When BaCa3OSb2 (#107) is calculated with MACE-MPA-0 (machine-learned potential), the energy of formation is -1.67 eV/atom. When AlAs2B3P2 (#156) is calculated with PBEsol, the energy of formation is -0.08 eV/atom. We ran r²SCAN on ScSe (P-6m2) and found that its energy of formation is -1.73 eV/atom. When Al3Hf3PdRh2 (#189) is calculated with r2SCAN+SOC (remark: doubtful: it includes the strain energy of another functional's geometry), the energy of formation is -0.87 eV/atom. When Au4In3Sb (Pmm2) is calculated with HSE06 (remark: doubtful: it relaxed to a cell whose proportions differ from the given one's by over 8%), the energy of formation is -0.17 eV/atom. When Cd8S3Se4Te (#156) is calculated with r²SCAN, the energy of formation is -0.73 eV/atom. When C4In2PbSnTa8 (#44) is calculated with PBEsol, the energy of formation is -0.39 eV/atom. When ClCuI (#2) is calculated with MS-PBEl (remark: doubtful: it includes the strain energy of another functional's geometry), the energy of formation is -0.26 eV/atom.